When Na2SiMoN4 [I-4] (+4.5% biaxial strain in the (001) plane) is calculated with PBEsol (remark: doubtful), the harmonic mean of the directional hole effective masses is 1.742 mₑ.

We ran r2SCAN on monoclinic Ca2BiNbO6 [C2/m, #12] and found that its harmonic mean of the directional hole effective masses is 0.535 mₑ.

When trigonal In2Al2STe3 [P3m1, #156] (+2% biaxial strain in the (0001) plane) is calculated with LDA, the harmonic mean of the directional hole effective masses is 0.255 mₑ.

We ran r2SCAN on tetragonal KGaSiS4 [I-4, #82] and found that its harmonic mean of the directional hole effective masses is 1.754 mₑ, its shear modulus (VRH average) is 16.34 GPa, its E_Hill is 41.16 GPa, its elastic stiffness constant C11 is 60.35 GPa and its elastic stiffness constant C12 is 17.27 GPa.

When trigonal W3Se2Te4 [P3m1, #156] is calculated with LDA, the harmonic mean of the directional hole effective masses is 0.658 mₑ.

When Hf2Zr2S5Se3 [Pm] (+3% shear strain between [100] and [010]) is calculated with r2SCAN+D3(BJ), the harmonic mean of the directional hole effective masses is 0.306 mₑ, the strain energy E_s is 3.661 meV atom⁻¹ and the τ_shear is 1.656 GPa.

When Sc2Hg3Sb4 [P-43m] is calculated with vdW-DF2, the harmonic mean of the directional hole effective masses is 0.139 mₑ.

When Ba3Sc4O9 [R-3] is calculated with r2SCAN, the harmonic mean of the directional hole effective masses is 1.445 mₑ.

We ran AM05 on wurtzite zinc telluride [P6_3mc, #186] (-2% uniaxial strain along [11-20]) and found that its harmonic mean of the directional hole effective masses is 0.231 mₑ, its strain energy E_s is 2.429 meV atom⁻¹ and its σ_uniaxial (tensile > 0) is -1.377 GPa. Experimentally, unstrained ZnTe (F-43m) has a hole mass of 0.68 m_e.

We ran AK13 on C6H6N2OTe2 [P21] (remark: doubtful) and found that its harmonic mean of the directional hole effective masses is 2.258 mₑ.

When monoclinic SiSSe [P2_1/c, #14] (-1% uniaxial strain along [001]) is calculated with LDA (remark: doubtful), the harmonic mean of the directional hole effective masses is 1.799 mₑ.

We ran PBEsol on orthorhombic MgLaNO [Pca2_1, #29] and found that its harmonic mean of the directional hole effective masses is 0.896 mₑ, its shear modulus (VRH average) is 38.22 GPa, its E_Hill is 101.4 GPa, its VRH Poisson's ratio is 0.326 and its longitudinal sound speed in the polycrystalline material is 5.345 km/s.

When orthorhombic titanium orthosilicate [Pmmm, #47] is calculated with mBJ, the harmonic mean of the directional hole effective masses is 2.266 mₑ.

When Cu2ZnCdGa2S6 [P1] (-1.2% biaxial strain in the (001) plane) is calculated with BEEF-vdW, the harmonic mean of the directional hole effective masses is 0.460 mₑ.

We ran SCAN+rVV10 on BaB2GeO6 [R-3] (remark: doubtful) and found that its harmonic mean of the directional hole effective masses is 2.178 mₑ.

When hexagonal KSnP [P6_3mc, #186] is calculated with r2SCAN, the harmonic mean of the directional hole effective masses is 0.452 mₑ.